Crystal	Space group	System	Method	Result
Cs₄SnTe₄	P4̄3m, #215	-	r2SCAN+rVV10	bulk modulus B 13 GPa
Rb₂ThIrO₆	Fm3̄m, #225	-	DFT (r2SCAN)	atomic volume 15.2 Å3/atom
Ta₃Bi	P4/mmm, #123	-	r2SCAN+rVV10	net spin moment 0.00 μB/atom
BaAlSn₃	P6̄m2, #187	-	DFT (r2SCAN)	net spin moment 0.00 μB/atom
CoTe	P6₃/mmc, #194	-	DFT (r2SCAN)	bulk modulus B 81 GPa
Sr₂MoOS₃	P2₁, #4	-	DFT (r2SCAN)	density 4.25 g/cm³; E_compound − E_competing phases 95 meV atom⁻¹; cohesive energy per atom 4.99 eV atom⁻¹
Zr2AgSi	I4/mcm	-	DFT (r2SCAN)	density 6.87 g/cm³; E_compound − E_competing phases 231 meV atom⁻¹; cohesive energy per atom 5.12 eV atom⁻¹; density of states at the Fermi level 0.85 per eV per atom
FeGa₂S₅	Pnnm, #58	-	r2SCAN+rVV10	heat of formation -0.58 eV atom⁻¹
OsCu₂Zn₃	Cmmm, #65	(110) facet	DFT (r2SCAN)	WF 4.42 eV
Ca₂Sc₂O₅	C2/m, #12	-	DFT (r2SCAN)	density 3.46 g/cm³; E_compound − E_competing phases 48 meV atom⁻¹; cohesive energy per atom 6.47 eV atom⁻¹
SrScO	P2/c, #13	-	DFT (r2SCAN)	net spin moment 0.00 μB/atom
Cs₂Ca₅ClF₁₁	Cmmm, #65	-	DFT (r2SCAN)	bulk modulus B 54 GPa